Q: What does HSEsol give for Mg3Cd3SeTe5 (P3m1)?
A: The computed widest DOS gap near the Fermi level E<sub>F</sub> is 1.826 eV and the computed energy of the lowest unoccupied state relative to the highest occupied state is 1.826 eV.

Task: estimate the PBE result for the (11-20) surface of ZrNbC2 (R-3m) (6.5 Å film).
Answer: electronic DOS in a window of about ±0.2 eV centered on the Fermi energy 0.447 states/eV per atom

Q: What does WC give for a (10-10) surface slab of AuZnGa (thickness t ≈ 12 Å (ordered-cell indices))?
A: The electronic DOS in a window of about ±0.2 eV centered on the Fermi energy is 0.365 states/eV per atom.

Task: estimate the MACE-MPA-0 (machine-learned potential) result for the (100) surface of Cd<sub>5</sub>S<sub>2</sub>Se<sub>2</sub>Te (#119) (6.5 Å thick).
Answer: surface energy 0.28 J/m^2

Task: estimate the r2SCAN+rVV10 result for N<sub>O</sub> (next to 2 Ta) in TaNbO<sub>5</sub> (#6) (substituted fraction x = 1/20).
Answer: substitution energy E<sub>sub</sub> 5.28 eV

Q: What does PBE+D3(BJ) give for a 2D slab of 3R-molybdenum diselenide (3 layers thick)?
A: The hole conductivity effective mass (directional harmonic mean) is 0.952 mₑ.

Task: estimate the SevenNet-l3i5 (machine-learned potential) result for the (11-20) surface of AlGaO<sub>3</sub> (#161) (9.7 Å thick).
Answer: surface energy 1.50 J/m^2

Q: What does PBEsol give for FeTeS (#31)?
A: The density ρ is 7.189 g/cm³, the average nearest-neighbor distance ⟨d<sub>NN</sub>⟩ is 2.329 Å, the a is 3.610 Å, the lattice parameter b is 4.776 Å, the c-axis lattice parameter is 5.773 Å and the average nearest-neighbor distance around Te (CN = 3) is 2.457 Å.

Q: What does LDA give for the (010) surface of Nb<sub>2</sub>Se<sub>3</sub> (#11) (6.9 Å thick)?
A: The electronic DOS in a window of about ±0.2 eV centered on the Fermi energy is 0.453 states/eV per atom.

Task: estimate the r2SCAN+rVV10 result for neutral Vac<sub>O</sub> (next to 4 Ge) in ordered Sn<sub>0.5</sub>Ge<sub>0.5</sub>O (#129) (calculated in a cell of 32 atoms).
Answer: average outward displacement of the defect's nearest neighbors 0.004 Å and largest host-atom relaxation distance 0.077 Å

Task: estimate the PBE result for the (11-20) surface of wurtzite zinc telluride (12.8 Å thick).
Answer: IP 5.19 eV
When ZnTe (F-43m) is measured, the ionisation energy is 5.79 eV.

Task: estimate the PBEsol result for the (010) surface of NiTi (#11) (9.9 Å thick).
Answer: electronic DOS in a window of about ±0.2 eV centered on the Fermi energy 1.015 states/eV per atom

Q: What does PBEsol give for InGa<sub>7</sub>As<sub>7</sub>Se (#1) (close dopant pair)?
A: The a is 7.792 Å, the lattice parameter b is 8.109 Å, the c-axis lattice parameter is 12.63 Å and the shortest Se–Se distance is 3.798 Å.

Task: estimate the PBEsol result for a 2D slab of ordered InBr<sub>0.25</sub>Cl<sub>0.75</sub>.
Answer: average nearest-neighbor distance ⟨d<sub>NN</sub>⟩ 2.838 Å, out-of-plane distance between the outermost atoms 3.540 Å, a 6.118 Å, average nearest-neighbor distance around Cl (CN = 5) 3.060 Å and average nearest-neighbor distance around Br (CN = 5) 3.081 Å

Task: estimate the r²SCAN result for the (11-20) surface of Hf4CN3 (R-3m) (8.0 Å film).
Answer: electronic DOS in a window of about ±0.2 eV centered on the Fermi energy 0.465 states/eV per atom

Task: estimate the PBE result for the (010) surface of BaSnO<sub>2</sub> (#14) (10.9 Å thick).
Answer: IP 3.12 eV

Q: What does BLYP give for a 2D slab of HfZrV<sub>2</sub>S<sub>8</sub>?
A: The E<sub>vac</sub> − E<sub>F</sub> is 5.64 eV.

Q: What does r²SCAN give for the (11-20) surface of Cd<sub>2</sub>HgS<sub>2</sub>Te (#156) (6.4 Å thick)?
A: The IP is 5.66 eV.

Task: estimate the r²SCAN result for the (001) surface of Na<sub>4</sub>IrO<sub>4</sub> (#87) (9.5 Å thick) (remark: doubtful: it includes the strain energy of another functional's geometry).
Answer: surface energy 0.25 J/m^2

Task: estimate the CHGNet 0.3.0 (machine-learned potential) result for the (010) surface of H-lanthanum borate (10.3 Å thick).
Answer: surface energy 0.77 J/m^2

Q: What does LDA give for a 2D slab of SnSb<sub>2</sub>Te<sub>4</sub> (#166) (thickness 1 layer)?
A: The cleavage energy E<sub>cl</sub> is 0.31 J/m^2.

Q: What does RPBE give for ordered Mg<sub>0.5</sub>Cd<sub>0.5</sub>O (#115)?
A: The highest Γ-point phonon frequency of the simulation cell is 486.7 cm^-1 and the excess enthalpy over a mechanical mixture of F-43m CdO and F-43m MgO is -14.48 meV/atom.

Q: What does PBE+D3(BJ) give for neutral H<sub>i</sub> in ordered NbS<sub>0.5</sub>Se<sub>1.5</sub> (#187) (relative to the pure elements, supercell of 36 atoms)?
A: The defect formation energy is -0.74 eV.

Q: What does vdW-DF-cx give for the (110) surface of zinc-blende CdS (F-43m) (4.2 Å film)?
A: The IP is 6.05 eV.
Experimentally, CdS (phase not stated) has an ionisation energy of 6.7 eV (single crystal, (110) face, 1x1 surface).